First-principles data

| Crystal | Space group | System | Functional | Conduction band minimum below the vacuum level [eV] |
|---|---|---|---|---|
| RbO4I | I41/a | (001) surface, 12.9 Å slab | BLYP | 4.68 |
| LaCO | C2/m | (010) surface, 5.9 Å slab | DFT (PBEsol) | 1.62 |
| Y2ScN3 | Immm | (010) surface, 9.5 Å film | MS-PBEl | 2.59 |
| MgPb3S4 | R-3m | (10-10) surface, 5.8 Å film | DFT (PBEsol) | 4.62 |